Calculated properties

compound  space group  case  functional  result
lithium molybdenum oxide LiMo2O4  No. 74  -  r2SCAN+U  lowest optical vibration at Γ 99 cm⁻¹
scandium vanadium oxide Sc3VO6  No. 206  -  r2SCAN+U  net moment 0.00 μB per atom
ZnGeO3 ilmenite  -  -  r2SCAN  static permittivity 14.2
Mg2Co5B4  Pbam  (110) surface  r2SCAN  surface energy 1.99 J/m²
strontium platinum arsenide Sr2PtAs2  No. 12  -  r2SCAN  width of the hyperbolic range of photon energy 0.45 eV; chroma C* 4; lightness L* 65.9; redness a* 1; yellowness b* -3; least plasma energy over polarisations 0.81 eV
HfTa3C2  P-3m1  -  r2SCAN  shear modulus 94 GPa; Young's modulus 249 GPa
NaIn2Ga intermetallic  No. 123  (221) surface  PBEsol  work function 3.36 eV
Ge1 Pt1 S1  No. 29  -  r2SCAN  mean linear thermal expansion at 300 K in the full quasi-harmonic approximation by r2SCAN 7.5 10⁻⁶/K; share of the positive part of the expansion at 300 K that modes with a negative Grüneisen parameter cancel, by r2SCAN 0.00 %
Sc2Si  Pnma  -  PBEsol  energy of formation -0.67 eV per atom
Sb3 Te6 Y1  No. 11  -  phonons at Γ and the response to a field (r2SCAN+rVV10)  static permittivity, as AMSET was given it 43.5; polar phonon's effective energy 14 meV
magnesium nickel silicide Mg3NiSi3  No. 12  (001) surface, spin-restricted  r2SCAN  work function 4.32 eV
Sc3RuC4  Immm  -  r2SCAN  mean ε2 of the transitions between bands from 800 to 2500 nm 14.1; mean absorption of a small sphere in water from 700 to 1350 nm 4.0 μm² per μm³; mean absorption of a small sphere in water from 400 to 700 nm 13.2 μm² per μm³